Relaxed structures from a DFT study of an adatom of Fe on free-standing monolayer 2H-MoSe2

They can include metastable forms and reference structures, such as a clean host or a free molecule. Learned potentials proposed many of the starting structures, and made any amorphous part.

A slab (FeMo36Se72, charge +1, net moment 3 μB), relaxed in r2SCAN+rVV10:
109
Lattice="19.822 0 0 -9.911 17.1663 0 0 0 19" pbc="T T F"
Se 3.3 1.903 7.337
Se 6.606 1.903 7.297
Se 9.914 1.903 7.298
Se 13.22 1.903 7.338
Se 1.647 4.766 7.337
Se 4.952 4.766 7.297
Se 8.26 4.766 7.283
Se 11.567 4.766 7.298
Se 14.872 4.766 7.338
Se -3.299 7.612 7.326
Se -0.004 7.612 7.326
Se 3.3 7.63 7.298
Se 6.606 7.63 7.283
Se 9.913 7.63 7.283
Se 13.219 7.629 7.299
Se -4.955 10.49 7.305
Se -1.651 10.484 7.309
Se 1.652 10.491 7.305
Se 4.954 10.494 7.299
Se 8.259 10.494 7.298
Se 11.565 10.494 7.299
Se -6.619 13.363 7.326
Se -3.308 13.354 7.309
Se 0.006 13.354 7.309
Se 3.317 13.364 7.326
Se 6.608 13.357 7.339
Se 9.912 13.357 7.339
Se -4.972 16.217 7.326
Se -1.651 16.212 7.305
Se 1.67 16.217 7.326
Se -1.652 4.724 7.397
Se -8.297 16.233 7.396
Se 4.995 16.234 7.398
Se -0.012 1.9 7.454
Se 16.532 1.9 7.455
Se 8.26 16.226 7.453
Mo 8.26 2.863 8.948
Mo 6.612 5.724 8.942
Mo 9.908 5.724 8.943
Mo 4.958 8.582 8.949
Mo 8.259 8.578 8.943
Mo 11.561 8.582 8.949
Mo 3.31 0.003 9.011
Mo 6.61 0.002 8.965
Mo 9.909 0.001 8.966
Mo 13.209 0.003 9.012
Mo 1.702 2.889 9.02
Mo 4.972 2.865 8.967
Mo 11.548 2.865 8.968
Mo 14.819 2.889 9.021
Mo 0.007 5.726 9.011
Mo 3.315 5.733 8.967
Mo 13.203 5.733 8.968
Mo 16.512 5.726 9.011
Mo -1.652 8.583 8.977
Mo 1.655 8.584 8.965
Mo 14.864 8.584 8.966
Mo -3.304 11.444 8.964
Mo 0.001 11.444 8.964
Mo 3.304 11.441 8.966
Mo 6.604 11.428 8.969
Mo 9.915 11.428 8.969
Mo 13.214 11.441 8.966
Mo 8.26 14.25 9.023
Mo -4.955 14.304 8.977
Mo -1.651 14.305 8.964
Mo 1.653 14.305 8.977
Mo 4.956 14.297 9.012
Mo 11.564 14.297 9.011
Mo -1.651 2.867 9.114
Mo -9.904 17.162 9.113
Mo 6.604 17.163 9.114
Se 6.626 1.912 10.618
Se 9.894 1.912 10.619
Se 4.978 4.781 10.616
Se 8.259 4.773 10.602
Se 11.541 4.781 10.617
Se 3.317 7.642 10.618
Se 6.612 7.626 10.602
Se 9.907 7.626 10.602
Se 13.201 7.642 10.619
Se -3.311 7.653 10.642
Se 0.008 7.653 10.642
Se -4.955 10.49 10.622
Se -1.651 10.497 10.625
Se 1.652 10.49 10.622
Se 4.951 10.472 10.619
Se 8.259 10.464 10.617
Se 11.568 10.472 10.619
Se -6.59 13.332 10.642
Se -3.297 13.348 10.625
Se -0.005 13.348 10.625
Se 3.288 13.333 10.643
Se -4.931 16.207 10.641
Se -1.652 16.212 10.622
Se 1.628 16.207 10.643
Se 3.368 1.918 10.658
Se 13.152 1.918 10.66
Se -1.651 4.823 10.7
Se 1.694 4.817 10.659
Se 14.825 4.817 10.659
Se 6.586 13.291 10.66
Se 9.934 13.291 10.659
Se -8.211 16.185 10.7
Se 4.91 16.185 10.7
Se 0.147 1.991 10.769
Se 16.374 1.991 10.772
Se 8.26 16.046 10.771
Fe 18.174 0.956 11.717

A slab (FeMo36Se72, charge +1, net moment 5 μB), relaxed in r2SCAN+rVV10:
109
Lattice="19.822 0 0 -9.911 17.1663 0 0 0 19" pbc="T T F"
Se 0.002 1.908 7.082
Se 3.302 1.909 7.061
Se 6.608 1.908 7.052
Se 9.913 1.909 7.062
Se 13.214 1.908 7.082
Se 16.518 1.889 7.128
Se -1.65 4.755 7.079
Se 1.653 4.766 7.062
Se 4.956 4.769 7.051
Se 8.259 4.768 7.051
Se 11.562 4.766 7.064
Se 14.864 4.755 7.08
Se -3.304 7.618 7.064
Se 0.001 7.626 7.058
Se 3.305 7.629 7.054
Se 6.608 7.629 7.053
Se 9.91 7.628 7.055
Se 13.214 7.626 7.058
Se -4.957 10.489 7.056
Se -1.649 10.489 7.056
Se 1.656 10.491 7.059
Se 4.959 10.492 7.066
Se 8.257 10.49 7.066
Se 11.559 10.491 7.059
Se -6.617 13.356 7.064
Se -3.303 13.353 7.055
Se 0.011 13.356 7.064
Se 3.319 13.355 7.083
Se 6.609 13.352 7.09
Se 9.897 13.355 7.083
Se -8.27 16.22 7.079
Se -4.958 16.214 7.056
Se -1.65 16.214 7.056
Se 1.663 16.221 7.079
Se 4.97 16.219 7.131
Se 8.245 16.219 7.129
Mo 3.31 0.004 8.722
Mo 6.607 0.002 8.711
Mo 9.904 0.003 8.722
Mo 1.66 2.865 8.73
Mo 4.959 2.864 8.712
Mo 8.256 2.863 8.712
Mo 11.556 2.865 8.731
Mo 0.006 5.725 8.723
Mo 3.308 5.723 8.713
Mo 6.608 5.721 8.709
Mo 9.907 5.722 8.714
Mo 13.208 5.726 8.724
Mo 16.518 5.715 8.733
Mo -1.65 8.581 8.716
Mo 1.654 8.581 8.714
Mo 4.957 8.579 8.715
Mo 8.258 8.578 8.715
Mo 11.561 8.581 8.715
Mo 14.865 8.581 8.716
Mo -3.303 11.444 8.712
Mo 0.002 11.443 8.716
Mo 3.304 11.436 8.726
Mo 6.609 11.435 8.736
Mo 9.911 11.435 8.727
Mo 13.213 11.443 8.716
Mo -4.956 14.307 8.714
Mo -1.651 14.307 8.714
Mo 1.659 14.308 8.733
Mo 11.558 14.307 8.733
Mo 0.013 0.022 8.754
Mo 13.202 0.023 8.754
Mo 16.519 -0.001 8.803
Mo -1.625 2.86 8.755
Mo 14.84 2.86 8.756
Mo 4.966 14.282 8.761
Mo 8.249 14.284 8.762
Se 0.034 1.926 10.415
Se 3.321 1.912 10.38
Se 6.607 1.909 10.37
Se 9.894 1.912 10.38
Se 13.182 1.927 10.417
Se 16.52 1.97 10.433
Se -1.637 4.79 10.393
Se 1.665 4.779 10.38
Se 4.96 4.77 10.37
Se 8.255 4.769 10.37
Se 11.55 4.779 10.381
Se 14.852 4.791 10.394
Se -3.303 7.634 10.378
Se 0.004 7.635 10.376
Se 3.306 7.627 10.372
Se 6.607 7.622 10.372
Se 9.909 7.627 10.373
Se 13.211 7.636 10.377
Se -4.954 10.491 10.371
Se -1.652 10.49 10.371
Se 1.647 10.482 10.377
Se 4.952 10.472 10.384
Se 8.264 10.472 10.385
Se 11.568 10.482 10.377
Se -6.601 13.349 10.377
Se -0.005 13.349 10.377
Se 3.288 13.326 10.397
Se 6.608 13.313 10.421
Se 9.927 13.326 10.397
Se -3.303 13.351 10.37
Se -8.231 16.214 10.392
Se -4.947 16.212 10.374
Se -1.661 16.212 10.374
Se 1.624 16.214 10.392
Se 4.893 16.18 10.441
Se 8.321 16.183 10.44
Fe 16.517 0.016 11.949

A slab (FeMo36Se72, charge +1, net moment 3 μB), relaxed in HSE06:
109
Lattice="19.6876 0 0 -9.8438 17.05 0 0 0 19" pbc="T T F"
Se 3.285 1.896 7.132
Se 6.563 1.897 7.12
Se 9.845 1.897 7.112
Se 13.126 1.897 7.119
Se 16.404 1.896 7.131
Se -1.644 4.735 7.126
Se 1.645 4.734 7.126
Se 4.924 4.734 7.119
Se 8.204 4.736 7.111
Se 11.484 4.737 7.111
Se 14.764 4.735 7.119
Se -3.283 7.578 7.113
Se 0 7.573 7.117
Se 3.283 7.577 7.113
Se 6.564 7.576 7.112
Se 9.844 7.577 7.111
Se 13.123 7.577 7.112
Se -4.923 10.419 7.114
Se -1.642 10.42 7.113
Se 1.641 10.419 7.113
Se 4.923 10.418 7.114
Se 8.205 10.418 7.119
Se 11.482 10.418 7.119
Se -6.565 13.258 7.127
Se -3.285 13.264 7.118
Se 0 13.262 7.113
Se 3.285 13.264 7.118
Se 6.566 13.258 7.127
Se 9.845 13.256 7.131
Se -4.921 16.107 7.128
Se -1.639 16.105 7.114
Se 1.641 16.105 7.114
Se 4.923 16.106 7.128
Se 0 1.897 7.155
Se -8.2 16.101 7.156
Se 8.201 16.101 7.156
Mo 0 -0.001 8.793
Mo 3.298 0.012 8.792
Mo 6.57 0.002 8.771
Mo 9.845 0.002 8.764
Mo 13.119 0.002 8.771
Mo 16.391 0.011 8.792
Mo 4.927 2.844 8.778
Mo 8.206 2.844 8.765
Mo 11.483 2.844 8.765
Mo 14.761 2.845 8.778
Mo 1.66 2.85 8.792
Mo 18.029 2.851 8.791
Mo 0 5.682 8.775
Mo 3.287 5.688 8.77
Mo 6.566 5.684 8.765
Mo 9.844 5.683 8.763
Mo 13.122 5.684 8.765
Mo 16.401 5.688 8.77
Mo -1.642 8.525 8.764
Mo 1.642 8.525 8.764
Mo 4.924 8.524 8.764
Mo 8.204 8.521 8.765
Mo 11.483 8.521 8.765
Mo 14.764 8.524 8.764
Mo -3.282 11.366 8.765
Mo 0 11.367 8.762
Mo 3.282 11.366 8.765
Mo 6.561 11.359 8.771
Mo 9.843 11.36 8.778
Mo 13.126 11.359 8.771
Mo -4.923 14.208 8.776
Mo -1.64 14.21 8.765
Mo 1.64 14.21 8.765
Mo 4.923 14.209 8.776
Mo 8.205 14.187 8.791
Mo 11.484 14.187 8.792
Se 0 1.945 10.433
Se 3.301 1.907 10.439
Se 6.576 1.898 10.422
Se 9.845 1.896 10.416
Se 13.113 1.898 10.422
Se 16.388 1.907 10.439
Se 4.931 4.745 10.422
Se 8.207 4.738 10.416
Se 11.481 4.738 10.416
Se 14.757 4.746 10.422
Se -1.652 4.759 10.429
Se 1.652 4.759 10.429
Se -3.284 7.585 10.417
Se 0 7.584 10.417
Se 3.284 7.584 10.417
Se 6.564 7.577 10.416
Se 9.844 7.573 10.416
Se 13.124 7.577 10.416
Se -4.918 10.413 10.417
Se -1.64 10.42 10.414
Se 1.639 10.42 10.414
Se 4.917 10.413 10.418
Se 8.199 10.406 10.422
Se 11.488 10.407 10.422
Se -6.548 13.239 10.43
Se 6.549 13.239 10.429
Se 9.844 13.237 10.439
Se -3.275 13.258 10.418
Se 0 13.26 10.414
Se 3.276 13.258 10.418
Se -8.159 16.077 10.434
Se -4.896 16.101 10.429
Se -1.632 16.102 10.418
Se 1.634 16.102 10.418
Se 4.897 16.101 10.429
Se 8.159 16.076 10.435
Fe 0.002 0.002 11.889

A slab (FeMo36Se72, charge +1, net moment 3 μB), relaxed in HSE06:
109
Lattice="19.6876 0 0 -9.8438 17.05 0 0 0 19" pbc="T T F"
Se 0.004 1.896 7.132
Se 3.281 1.896 7.119
Se 6.563 1.896 7.112
Se 9.844 1.896 7.119
Se 13.122 1.896 7.132
Se -1.637 4.733 7.127
Se 1.643 4.734 7.119
Se 4.923 4.736 7.111
Se 8.203 4.736 7.111
Se 11.483 4.734 7.119
Se 14.762 4.733 7.127
Se -3.281 7.572 7.117
Se 0.002 7.576 7.113
Se 3.283 7.576 7.111
Se 6.563 7.576 7.111
Se 9.842 7.576 7.112
Se 13.124 7.576 7.113
Se -4.923 10.418 7.111
Se -1.639 10.418 7.111
Se 1.642 10.418 7.113
Se 4.925 10.418 7.119
Se 8.201 10.418 7.119
Se 11.483 10.418 7.113
Se -6.567 13.263 7.117
Se -3.281 13.261 7.111
Se 0.005 13.263 7.117
Se 3.286 13.259 7.127
Se 6.563 13.257 7.132
Se 9.84 13.259 7.127
Se -8.204 16.106 7.127
Se -4.922 16.104 7.113
Se -1.64 16.104 7.113
Se 1.642 16.107 7.127
Se 16.407 1.896 7.157
Se 4.92 16.101 7.157
Se 8.205 16.101 7.156
Mo 0.017 0.011 8.793
Mo 3.288 0.001 8.77
Mo 6.563 0.001 8.763
Mo 9.837 0.001 8.77
Mo 13.109 0.011 8.793
Mo 16.407 -0.001 8.795
Mo 1.646 2.844 8.778
Mo 4.925 2.843 8.765
Mo 8.201 2.843 8.765
Mo 11.48 2.844 8.778
Mo 14.747 2.85 8.793
Mo -1.622 2.85 8.793
Mo -3.281 5.681 8.775
Mo 0.005 5.688 8.77
Mo 3.285 5.683 8.765
Mo 6.563 5.683 8.762
Mo 9.841 5.683 8.765
Mo 13.12 5.688 8.77
Mo -4.923 8.524 8.764
Mo -1.639 8.524 8.764
Mo 1.643 8.523 8.763
Mo 4.923 8.521 8.765
Mo 8.203 8.521 8.765
Mo 11.483 8.523 8.763
Mo -6.563 11.365 8.764
Mo -3.281 11.366 8.761
Mo 0.001 11.365 8.763
Mo 3.28 11.359 8.77
Mo 6.563 11.36 8.778
Mo 9.846 11.359 8.77
Mo -8.204 14.208 8.775
Mo -4.921 14.209 8.764
Mo -1.641 14.209 8.764
Mo 1.642 14.208 8.775
Mo 4.924 14.187 8.792
Mo 8.202 14.188 8.793
Se 0.02 1.905 10.44
Se 3.295 1.897 10.422
Se 6.563 1.895 10.415
Se 9.831 1.897 10.422
Se 13.105 1.905 10.44
Se 16.407 1.946 10.436
Se 1.65 4.745 10.421
Se 4.926 4.737 10.415
Se 8.2 4.737 10.415
Se 11.476 4.745 10.422
Se -1.629 4.759 10.429
Se 14.754 4.759 10.429
Se -3.281 7.584 10.417
Se 0.003 7.584 10.417
Se 3.283 7.576 10.415
Se 6.563 7.573 10.415
Se 9.843 7.576 10.415
Se 13.122 7.584 10.417
Se -4.92 10.419 10.413
Se -1.641 10.419 10.413
Se 1.636 10.413 10.417
Se 4.918 10.406 10.421
Se 8.207 10.406 10.421
Se 11.49 10.413 10.417
Se 3.267 13.239 10.429
Se 6.563 13.237 10.439
Se 9.858 13.239 10.429
Se -6.556 13.257 10.417
Se -3.281 13.259 10.413
Se -0.006 13.257 10.417
Se -8.177 16.1 10.429
Se -4.914 16.101 10.417
Se -1.648 16.101 10.417
Se 1.615 16.1 10.429
Se 4.877 16.076 10.436
Se 8.248 16.076 10.437
Fe 16.406 0 11.889

A slab (FeMo36Se72, charge +1, net moment 5 μB), relaxed in HSE06:
109
Lattice="19.6876 0 0 -9.8438 17.05 0 0 0 19" pbc="T T F"
Se 0.001 1.896 7.008
Se 3.28 1.897 6.988
Se 6.563 1.896 6.978
Se 9.845 1.897 6.987
Se 13.125 1.895 7.01
Se -1.637 4.724 7.003
Se 1.642 4.735 6.988
Se 4.922 4.737 6.977
Se 8.203 4.737 6.977
Se 11.483 4.735 6.987
Se 14.763 4.724 7.003
Se -3.281 7.568 6.988
Se 0.001 7.576 6.982
Se 3.283 7.578 6.978
Se 6.563 7.578 6.977
Se 9.843 7.578 6.978
Se 13.125 7.576 6.982
Se -4.923 10.419 6.981
Se -1.639 10.419 6.981
Se 1.643 10.421 6.981
Se 4.924 10.42 6.987
Se 8.201 10.42 6.987
Se 11.482 10.421 6.982
Se -6.571 13.267 6.988
Se -3.281 13.263 6.981
Se 0.009 13.267 6.988
Se 3.294 13.265 7.002
Se 6.563 13.26 7.007
Se 9.833 13.265 7.002
Se -8.212 16.112 7.003
Se -4.924 16.105 6.982
Se -1.639 16.105 6.982
Se 1.65 16.112 7.003
Se 4.934 16.111 7.049
Se 8.19 16.111 7.049
Se 16.406 1.882 7.05
Mo 3.287 0.004 8.641
Mo 6.563 0.002 8.631
Mo 9.838 0.004 8.641
Mo 1.649 2.847 8.649
Mo 4.925 2.845 8.632
Mo 8.2 2.845 8.631
Mo 11.476 2.847 8.648
Mo 0.006 5.688 8.641
Mo 3.285 5.685 8.631
Mo 6.562 5.684 8.628
Mo 9.84 5.685 8.631
Mo 13.119 5.688 8.641
Mo 16.406 5.678 8.649
Mo -4.923 8.524 8.633
Mo -1.639 8.524 8.633
Mo 1.643 8.525 8.631
Mo 4.923 8.522 8.631
Mo 8.202 8.522 8.631
Mo 11.483 8.525 8.631
Mo -6.564 11.367 8.633
Mo -3.281 11.367 8.63
Mo 0.002 11.367 8.632
Mo 3.281 11.36 8.64
Mo 6.563 11.358 8.647
Mo 9.844 11.361 8.64
Mo -4.922 14.211 8.633
Mo -1.64 14.211 8.633
Mo 1.645 14.212 8.648
Mo 11.48 14.212 8.649
Mo 0.014 0.019 8.672
Mo 13.111 0.018 8.673
Mo 16.406 0.001 8.715
Mo -1.617 2.844 8.672
Mo 14.743 2.846 8.673
Mo 4.933 14.188 8.671
Mo 8.193 14.188 8.67
Se 0.033 1.913 10.323
Se 3.298 1.9 10.291
Se 6.563 1.897 10.282
Se 9.827 1.9 10.291
Se 13.092 1.914 10.323
Se 16.407 1.956 10.339
Se 1.653 4.749 10.291
Se 4.926 4.739 10.281
Se 8.199 4.74 10.281
Se 11.472 4.749 10.291
Se -1.626 4.76 10.302
Se 14.752 4.761 10.304
Se -3.281 7.585 10.287
Se 0.004 7.586 10.286
Se 3.283 7.578 10.282
Se 6.563 7.574 10.281
Se 9.842 7.578 10.282
Se 13.121 7.586 10.286
Se -4.921 10.421 10.282
Se -1.641 10.421 10.281
Se 1.637 10.413 10.285
Se 4.918 10.404 10.29
Se 8.207 10.404 10.29
Se 11.489 10.413 10.286
Se 3.268 13.238 10.301
Se 6.563 13.225 10.322
Se 9.857 13.239 10.302
Se -6.557 13.258 10.287
Se -3.281 13.26 10.282
Se -0.005 13.258 10.287
Se -8.176 16.103 10.303
Se -4.914 16.103 10.286
Se -1.649 16.103 10.286
Se 1.613 16.103 10.303
Se 4.871 16.073 10.337
Se 8.252 16.074 10.333
Fe 6.573 17.043 12.023

A slab (FeMo36Se72, net moment 2 μB), relaxed in HSE06:
109
Lattice="19.6876 0 0 -9.8438 17.05 0 0 0 19" pbc="T T F"
Se 3.274 1.893 7.149
Se 6.563 1.892 7.139
Se 9.853 1.892 7.149
Se 1.638 4.733 7.146
Se 4.921 4.73 7.138
Se 8.205 4.73 7.138
Se 11.488 4.732 7.146
Se -3.282 7.583 7.142
Se -0.001 7.583 7.138
Se 3.279 7.57 7.138
Se 6.563 7.569 7.137
Se 9.846 7.57 7.138
Se 13.125 7.583 7.138
Se -4.923 10.424 7.138
Se -1.641 10.423 7.137
Se 1.637 10.416 7.137
Se 4.918 10.406 7.145
Se 8.206 10.406 7.145
Se 11.486 10.417 7.137
Se 3.279 13.247 7.141
Se 6.565 13.226 7.149
Se -6.57 13.265 7.145
Se -3.282 13.264 7.138
Se 0.006 13.264 7.145
Se 9.841 13.252 7.147
Se -4.925 16.103 7.141
Se -1.636 16.102 7.14
Se -0.008 1.896 7.164
Se 13.135 1.893 7.164
Se 16.407 1.943 7.162
Se 14.761 4.749 7.155
Se -1.636 4.75 7.155
Se -8.218 16.106 7.156
Se 1.658 16.105 7.157
Se 4.958 16.092 7.214
Se 8.174 16.095 7.21
Mo 0.014 0.015 8.823
Mo 6.563 -0.001 8.789
Mo 13.113 0.013 8.823
Mo 16.413 0.114 8.838
Mo 1.639 2.845 8.805
Mo 4.924 2.839 8.791
Mo 8.203 2.838 8.791
Mo 11.488 2.844 8.805
Mo -1.626 2.874 8.822
Mo 14.752 2.872 8.822
Mo -3.281 5.699 8.803
Mo 0.007 5.7 8.796
Mo 3.282 5.679 8.79
Mo 6.563 5.676 8.788
Mo 9.844 5.678 8.79
Mo 13.119 5.699 8.796
Mo -4.923 8.532 8.79
Mo -1.641 8.532 8.79
Mo 1.639 8.524 8.788
Mo 4.92 8.51 8.789
Mo 8.205 8.51 8.789
Mo 11.485 8.525 8.788
Mo 6.562 11.338 8.8
Mo -6.563 11.365 8.79
Mo -3.282 11.37 8.788
Mo -0.001 11.364 8.789
Mo 3.269 11.355 8.794
Mo 9.853 11.356 8.794
Mo 4.924 14.116 8.81
Mo 8.192 14.13 8.813
Mo -4.921 14.209 8.79
Mo -1.642 14.208 8.79
Mo 1.647 14.204 8.802
Mo 11.479 14.206 8.802
Mo -6.561 17.047 8.797
Mo 0 17.046 8.796
Se 3.288 1.894 10.445
Se 6.563 1.891 10.44
Se 9.838 1.893 10.445
Se 1.646 4.745 10.447
Se 4.924 4.732 10.439
Se 8.202 4.732 10.439
Se 11.48 4.744 10.447
Se -3.282 7.596 10.445
Se 0.002 7.592 10.443
Se 3.279 7.572 10.439
Se 6.563 7.567 10.438
Se 9.846 7.572 10.439
Se 13.122 7.592 10.443
Se -4.921 10.425 10.439
Se -1.643 10.425 10.44
Se 1.633 10.411 10.443
Se 4.912 10.395 10.442
Se 8.211 10.395 10.443
Se 11.49 10.412 10.443
Se -6.559 13.258 10.442
Se -3.282 13.262 10.44
Se -0.004 13.257 10.441
Se -4.917 16.1 10.442
Se -1.644 16.1 10.442
Se 0.012 1.908 10.467
Se 13.115 1.905 10.468
Se 16.408 2.014 10.503
Se -1.626 4.78 10.456
Se 14.751 4.779 10.456
Se 3.264 13.229 10.463
Se 6.562 13.203 10.468
Se 9.856 13.232 10.459
Se -8.188 16.1 10.455
Se 1.627 16.098 10.455
Se 4.889 16.056 10.464
Se 8.242 16.061 10.466
Fe 16.406 0.024 11.863

A slab (FeMo36Se72, net moment 4 μB), relaxed in HSE06:
109
Lattice="19.6876 0 0 -9.8438 17.05 0 0 0 19" pbc="T T F"
Se 0 1.891 7.104
Se 3.285 1.896 7.082
Se 6.562 1.895 7.074
Se 9.844 1.894 7.069
Se 13.126 1.895 7.074
Se 16.403 1.896 7.082
Se -1.642 4.732 7.082
Se 1.642 4.732 7.082
Se 4.922 4.736 7.075
Se 8.203 4.736 7.068
Se 11.485 4.736 7.068
Se 14.766 4.736 7.074
Se -3.281 7.578 7.072
Se 0 7.574 7.075
Se 3.281 7.578 7.072
Se 6.562 7.578 7.069
Se 9.844 7.578 7.068
Se 13.125 7.578 7.069
Se -4.921 10.42 7.071
Se -1.641 10.419 7.072
Se 1.641 10.419 7.072
Se 4.921 10.42 7.071
Se 8.204 10.42 7.074
Se 11.484 10.42 7.074
Se -6.567 13.262 7.082
Se -3.285 13.263 7.075
Se 0 13.261 7.072
Se 3.285 13.263 7.075
Se 6.567 13.262 7.082
Se 9.844 13.257 7.082
Se -8.206 16.105 7.104
Se -4.925 16.106 7.082
Se -1.641 16.102 7.071
Se 1.641 16.102 7.071
Se 4.925 16.106 7.082
Se 8.207 16.105 7.104
Mo 3.297 0.018 8.74
Mo 6.568 0 8.725
Mo 9.844 0 8.721
Mo 13.12 0 8.725
Mo 16.391 0.018 8.74
Mo 1.663 2.846 8.74
Mo 4.927 2.845 8.729
Mo 8.206 2.843 8.72
Mo 11.482 2.843 8.72
Mo 14.761 2.845 8.729
Mo 18.024 2.846 8.74
Mo -3.284 5.688 8.725
Mo 0 5.684 8.732
Mo 3.284 5.688 8.725
Mo 6.565 5.685 8.72
Mo 9.844 5.683 8.718
Mo 13.123 5.685 8.72
Mo -4.922 8.525 8.721
Mo -1.641 8.526 8.723
Mo 1.641 8.526 8.723
Mo 4.922 8.525 8.721
Mo 8.203 8.522 8.72
Mo 11.485 8.522 8.72
Mo -6.56 11.362 8.725
Mo -3.281 11.366 8.723
Mo 0 11.367 8.721
Mo 3.281 11.366 8.723
Mo 6.56 11.362 8.725
Mo 9.844 11.361 8.729
Mo -4.922 14.208 8.732
Mo -1.64 14.208 8.723
Mo 1.64 14.208 8.723
Mo 4.922 14.208 8.732
Mo 8.211 14.186 8.74
Mo 11.477 14.186 8.74
Mo 0 0 8.752
Se 0 1.933 10.409
Se 3.301 1.906 10.396
Se 6.572 1.897 10.374
Se 9.844 1.895 10.371
Se 13.116 1.897 10.374
Se 16.386 1.906 10.396
Se -1.649 4.75 10.382
Se 1.648 4.75 10.382
Se 4.928 4.743 10.374
Se 8.205 4.737 10.369
Se 11.482 4.737 10.369
Se 14.759 4.743 10.374
Se -3.283 7.582 10.373
Se 0 7.583 10.375
Se 3.283 7.582 10.373
Se 6.563 7.577 10.371
Se 9.844 7.575 10.369
Se 13.124 7.577 10.371
Se -4.919 10.416 10.373
Se -1.64 10.42 10.372
Se 1.64 10.42 10.372
Se 4.919 10.416 10.373
Se 8.201 10.41 10.374
Se 11.487 10.41 10.374
Se -6.555 13.247 10.382
Se 6.555 13.247 10.382
Se 9.844 13.238 10.396
Se -3.277 13.259 10.375
Se 0 13.26 10.372
Se 3.277 13.259 10.375
Se -8.17 16.084 10.409
Se -4.906 16.103 10.382
Se -1.636 16.102 10.373
Se 1.636 16.102 10.373
Se 4.906 16.103 10.382
Se 8.17 16.083 10.409
Fe 0 -0.001 11.932

A slab (FeMo36Se72, net moment 4 μB), relaxed in HSE06:
109
Lattice="19.6876 0 0 -9.8438 17.05 0 0 0 19" pbc="T T F"
Se 0.004 1.896 7.081
Se 3.281 1.895 7.073
Se 6.563 1.894 7.068
Se 9.845 1.895 7.073
Se 13.122 1.896 7.081
Se 16.407 1.89 7.103
Se -1.639 4.732 7.082
Se 1.641 4.736 7.073
Se 4.922 4.736 7.067
Se 8.204 4.736 7.067
Se 11.485 4.736 7.073
Se 14.765 4.732 7.081
Se -3.281 7.574 7.074
Se 0 7.578 7.071
Se 3.282 7.578 7.068
Se 6.563 7.578 7.067
Se 9.845 7.578 7.068
Se 13.126 7.578 7.071
Se -4.921 10.419 7.071
Se -1.64 10.419 7.071
Se 1.641 10.42 7.071
Se 4.923 10.42 7.074
Se 8.203 10.42 7.073
Se 11.485 10.42 7.071
Se -6.565 13.263 7.074
Se -3.281 13.261 7.071
Se 0.004 13.263 7.074
Se 3.286 13.262 7.082
Se 6.563 13.257 7.081
Se 9.84 13.262 7.081
Se -8.206 16.106 7.081
Se -4.921 16.102 7.071
Se -1.64 16.102 7.071
Se 1.644 16.106 7.082
Se 4.926 16.105 7.103
Se 8.2 16.105 7.103
Mo 0.015 0.017 8.739
Mo 3.287 0 8.724
Mo 6.563 0 8.72
Mo 9.839 0 8.724
Mo 13.111 0.017 8.739
Mo -1.618 2.846 8.739
Mo 1.646 2.845 8.728
Mo 4.925 2.843 8.719
Mo 8.201 2.843 8.719
Mo 11.48 2.845 8.728
Mo 14.744 2.846 8.739
Mo -3.281 5.684 8.731
Mo 0.003 5.688 8.724
Mo 3.284 5.685 8.719
Mo 6.563 5.683 8.717
Mo 9.842 5.685 8.719
Mo 13.123 5.688 8.724
Mo -4.921 8.526 8.722
Mo -1.64 8.526 8.722
Mo 1.642 8.525 8.72
Mo 4.922 8.522 8.719
Mo 8.204 8.522 8.719
Mo 11.485 8.525 8.72
Mo -6.561 11.366 8.722
Mo -3.281 11.367 8.72
Mo 0 11.366 8.722
Mo 3.279 11.362 8.724
Mo 6.563 11.361 8.728
Mo 9.847 11.362 8.724
Mo -8.202 14.208 8.73
Mo -4.921 14.208 8.722
Mo -1.641 14.208 8.722
Mo 1.641 14.208 8.731
Mo 4.93 14.187 8.739
Mo 8.196 14.187 8.739
Mo 16.407 0 8.752
Se 0.021 1.906 10.395
Se 3.291 1.897 10.373
Se 6.563 1.895 10.37
Se 9.835 1.897 10.373
Se 13.106 1.906 10.395
Se 16.407 1.933 10.409
Se -1.632 4.75 10.381
Se 1.648 4.743 10.373
Se 4.925 4.737 10.368
Se 8.202 4.737 10.369
Se 11.479 4.743 10.373
Se 14.759 4.75 10.381
Se -3.281 7.583 10.374
Se 0.002 7.582 10.372
Se 3.283 7.577 10.37
Se 6.563 7.575 10.369
Se 9.844 7.577 10.37
Se 13.124 7.582 10.372
Se -4.92 10.42 10.371
Se -1.641 10.42 10.371
Se 1.638 10.416 10.372
Se 4.92 10.411 10.373
Se 8.206 10.411 10.373
Se 11.488 10.416 10.372
Se 3.274 13.248 10.381
Se 6.563 13.238 10.395
Se 9.852 13.248 10.381
Se -6.558 13.259 10.374
Se -3.281 13.26 10.371
Se -0.004 13.259 10.374
Se -8.187 16.103 10.381
Se -4.917 16.102 10.372
Se -1.645 16.102 10.372
Se 1.626 16.103 10.381
Se 4.89 16.084 10.409
Se 8.237 16.083 10.408
Fe 16.408 0 11.933
